Simulation summary

DFT-LDA predicts that zinc-blende BP (space group F$\bar{4}$3m, No. 216) (2 GPa) has a m$_h$* (harmonic average over directions) of 0.286 m0.
DFT (PBEsol) gives Pb$_2$MgS$_2$Se (space group I4/mmm, No. 139) a m$_h$* (harmonic average over directions) of 0.359 m0, a shear modulus (VRH average) of 20.50 GPa, a VRH Young's modulus of 54.88 GPa, a C$_{11}$ of 98.20 GPa and a C$_{12}$ of 52.25 GPa.
In experiments on CdTe (F-43m) at ambient pressure, the hole mass is 0.72 m_e. LAK predicts that CdTe (1.5 GPa) has a m$_h$* (harmonic average over directions) of 0.222 m0.
DFT-LDA predicts that AlScN$_2$ (space group P4/mmm, No. 123) (-0.5% uniaxial deformation along [110]) has a m$_h$* (harmonic average over directions) of 0.270 m0.
SCAN predicts that K2PdBr4 (space group P4/mmm) (+1% uniaxial strain along [001]) (remark: doubtful) has a m$_h$* (harmonic average over directions) of 3.432 m0.
DFT (PBEsol) gives MgK$_2$I$_4$ (space group I4/mmm, No. 139) a m$_h$* (harmonic average over directions) of 1.157 m0, a shear modulus (VRH average) of 5.44 GPa, a VRH Young's modulus of 14.54 GPa, a C$_{11}$ of 28.52 GPa and a C$_{12}$ of 5.83 GPa.
r2SCAN meta-GGA gives matlockite-type BaFBr (space group P4/nmm) a m$_h$* (harmonic average over directions) of 1.326 m0.
DFT (PBE) gives delafossite RhCuO$_2$ a m$_h$* (harmonic average over directions) of 2.099 m0.